Calculations on the aqueous [Co(H<sub>2</sub>PO<sub>4</sub>)<sub>3</sub>(H<sub>2</sub>O)<sub>3</sub>]⁻ ion (octahedral, quartet, ligand bound by 3 phosphoryl O, protonated at phosphoryl O ×6; ligand, in any protonation state: phosphate) with ωB97M-V/SMD//B3LYP-D4 with 12 explicit outer waters yield a net intrinsic atomic orbital charge of the outer-sphere water molecules of 0.03 e. Calculations on [Au(SO<sub>4</sub>)(OH)(H<sub>2</sub>O)<sub>2</sub>] in aqueous solution (square planar, singlet, ligand bound by 1 sulfuryl O; ligand, in any protonation state: sulfate) with ωB97M-V/SMD//B3LYP-D4 with 12 explicit outer waters yield a net intrinsic atomic orbital charge of the outer-sphere water molecules of 0.23 e. Calculations on the aqueous [Ge(C<sub>6</sub>H<sub>5</sub>O<sub>3</sub>)(OH)<sub>4</sub>]⁻ ion (octahedral, singlet, ligand bound by 1 carbonyl O and 1 phenolic O; ligand, in any protonation state: maltolate) with ωB97M-V/SMD//B3LYP-D4 with 12 explicit outer waters yield a net intrinsic atomic orbital charge of the outer-sphere water molecules of -0.54 e. Calculations on CeCl2(OH)(H2O)4⁺ (aq) (pent. bipyramidal, mult. = 1) with ωB97M-V/SMD//B3LYP-D4 with 12 explicit outer waters yield a net intrinsic atomic orbital charge of the outer-sphere water molecules of 0.47 e. With ωB97M-V/SMD//B3LYP-D4 with 12 explicit outer waters, we obtain for [Co(C<sub>6</sub>H<sub>5</sub>N<sub>3</sub>)<sub>2</sub>(H<sub>2</sub>O)<sub>4</sub>]2+ (solvent: water) (octahedral, quartet, ligand bound by 2 ring N, protonated at ring N ×2; ligand, in any protonation state: benzotriazole) a net intrinsic atomic orbital charge of the outer-sphere water molecules of 0.45 e.